BCl3 adsorbed on amorphous SiO2 with 2.1 OSiMe3 and 2.1 OH per nm², coverage 0.69 per nm², intact by rev-vdW-DF2//r2SCAN+rVV10 (remark: not checked against measurements; distant slab atoms move, so it may depend on the cell's size; one small patch, and a learned potential made the glass; the surface is metastable, as it has a lower form; at best metastable, as a reacted form is lower in r2SCAN+rVV10) -> adsorption energy (negative if bound) -0.56 eV